Computed values

We ran r2SCAN on Hf4Zr3N (P6322) and found that its atomic volume is 20.3 Å³/atom.

When HfGaScO5 (#10) is calculated with r2SCAN+rVV10, the atomic volume is 12.6 Å³/atom.

We ran r2SCAN+U on Cu2Pb2O7 (#227) and found that its atomic volume is 11.3 Å³/atom.

When Y2ScNi2Bi5 (R-3m) is calculated with r2SCAN+rVV10, the atomic volume is 25.6 Å³/atom.

We ran r2SCAN+rVV10 on Hf2SnO5 (P21/c) and found that its atomic volume is 12.9 Å³/atom.

When Ba2MgN6H12 (#148) is calculated with r2SCAN, the atomic volume is 10.1 Å³/atom.

When Fe2BaGeSe6 (#15) is calculated with r2SCAN, the atomic volume is 29.4 Å³/atom.

When Nb2VMn3 (P63/mmc) is calculated with r2SCAN, the atomic volume is 14.6 Å³/atom.

When C14H6N6Se (#2) is calculated with r2SCAN+D4, the atomic volume is 10.2 Å³/atom.

When Cu5TeS4 (#7) is calculated with r2SCAN, the atomic volume is 18.4 Å³/atom.

When Zn3RhSb3 (#194) is calculated with r2SCAN+rVV10, the atomic volume is 20.4 Å³/atom.

We ran r2SCAN+rVV10 on WRuCoTe6 (#2) and found that its atomic volume is 24.1 Å³/atom.